{"compound": "tantalum nitride (TaN)", "space_group": "P-6m2", "system": "boron trapped by the tantalum vacancy, B adjacent to 2 N", "method": "r²SCAN", "minimum B-N distance [angstrom]": 1.49, "d(B–V_Ta) with the vacancy at the nearest ideal Ta site [angstrom]": 1.30}
{"compound": "titanium nitride (TiN)", "space_group": "Fm-3m", "system": "boron trapped by the titanium vacancy, B adjacent to 3 N", "method": "r²SCAN", "minimum B-N distance [angstrom]": 1.50, "d(B–V_Ti) with the vacancy at the nearest ideal Ti site [angstrom]": 0.94}